DFT results

At the PBEsol level, MoS2: monolayer MoS2 with 1 C and 1 H added, and 3 S removed, structure 5267a7 shows an energy referenced to the starting point of 0.54 eV.
At the PBEsol level, Si: silicon with 1 Au, 2 C and 2 H added, and 2 Si removed, structure 7e9f29 shows an energy referenced to the starting point of -1.97 eV.
At the PBEsol level, HfO2: monoclinic HfO2 with 2 F and 1 N added, and 2 O removed, in charge state −1, structure da84a0 shows an energy referenced to the starting point of -0.21 eV.
According to PBEsol, Ge: germanium with 1 As added and 2 Ge removed, in charge state +1, structure eb9b28 has an energy referenced to the starting point of 0.34 eV.
According to PBEsol, SiO2: α-quartz with 3 C added, structure 04e3ec has an energy referenced to the starting point of -6.20 eV.
According to PBEsol, GaN: GaN with 2 C and 1 Si added, and 1 Ga and 1 N removed, in charge state +2, structure 7e5a46 has an energy referenced to the starting point of -1.32 eV.
According to r2SCAN, WSe2: monolayer WSe2 with 2 O and 1 H added, and 1 Se removed, structure db9fe0 has an energy referenced to the starting point of -0.30 eV.
At the r2SCAN level, In2O3: In2O3 with 4 F added and 1 O removed, in charge state −1, structure 45e4b4 shows an energy referenced to the starting point of -0.14 eV.
At the r2SCAN level, Al2O3: α-Al2O3 with 1 C and 2 H added, structure 779b5d shows an energy referenced to the starting point of -1.02 eV.
According to r2SCAN, Cu: the Cu(111) surface with 1 F and 2 S added, structure 967d62 has an energy referenced to the starting point of -0.23 eV.
According to r2SCAN, Ru: the Ru(0001) surface with 1 C and 3 O added, structure 3d4308 has an energy referenced to the starting point of -0.71 eV.
According to PBEsol, MoSe2: monolayer MoSe2 with 1 Mo, 1 Ti and 1 H added, structure 32ed57 has an energy referenced to the starting point of -2.18 eV.
According to r2SCAN, MgO: MgO with 2 B, 1 C and 2 O added, and 2 Mg removed, structure b90fb1 has an energy referenced to the starting point of -12.40 eV.
According to r2SCAN, AlN: AlN with 1 C added, and 1 Al and 2 N removed, in charge state +1, structure 9722b8 has an energy referenced to the starting point of -2.10 eV.
According to PBEsol, TiN: the TiN(001) surface with 1 O, 1 Si, 2 Ti and 2 H added, and 1 N removed, structure 3c1cf8 has an energy referenced to the starting point of -3.00 eV.
According to PBEsol, SiC: 4H-SiC with 2 C and 3 O added, in charge state −1, structure fe5ef5 has an energy referenced to the starting point of 2.73 eV.